DFT (r2SCAN) predicts that La3Cu2Cd4 (C2/m) (on the lattice of La3Cu2Zn4) has an electronic DOS in a window of about ±0.2 eV centered on the Fermi energy of 0.778 states/eV per atom.
DFT-LDA gives monoclinic C10H24P2O4 (C2/m, #12) (remark: doubtful) a harmonic mean of the directional hole effective masses of 2.616 m0.
GLLB-SC gives monoclinic Tl2PbBr4 (C2/m, #12) a conduction-band effective mass of 0.36 m0.
DFT (PBEsol) predicts that orthorhombic Co3Pd4Ni (Pmm2, #25) (-1% uniaxial strain along [010]) has a magnetic moment of 0.99 μB per atom.
SG4 predicts that hexagonal Nb4Ga3 (P6/mmm, #191) (+0.5% uniaxial strain along [1-100]) has an average volume per atom of 16.1 A^3/atom.
DFT (r2SCAN) predicts that hexagonal VNi3Si2 (P-6m2, #187) has a lattice parameter along the a axis of 4.035 angstrom, a c-axis lattice parameter of 4.886 angstrom, a crystal density of 6.826 g/cm^3 and a nearest-neighbor distance averaged over all atoms of 2.366 angstrom.
DFT (PBEsol) gives SrGeF (R-3m) a bulk modulus B of 59 GPa.
BEEF-vdW predicts that monoclinic Ti4Co2AuIn4 (P2/m, #10) has a computed bandgap energy of 0.00 eV.
SevenNet-l3i5 (machine-learned potential) gives orthorhombic Cd4OS3 (Pmn21, #31) (+1.5% uniaxial strain along [100]) an average volume per atom of 23.6 A^3/atom.
SevenNet-0 (machine-learned potential) gives monoclinic ordered Y3Sc0.5In0.5N4 (C2/m, #12) a formation energy from the elements of -1.50 eV per atom.
DFT (r2SCAN) predicts that HfNiAl (P-62m) (-2.4% uniaxial strain along [1-100]) has a lattice parameter along the a axis of 6.688 angstrom, a c-axis lattice parameter of 3.539 angstrom, a crystal density of 9.552 g/cm^3, a nearest-neighbor distance averaged over all atoms of 2.541 angstrom, a shortest Hf–neighbor distance in the first coordination shell of 2.681 angstrom and a d_max from Hf to its first coordination shell of 2.994 angstrom.
HSE12s predicts that Li5IrO4 (C2/m) has a computed bandgap energy of 1.88 eV.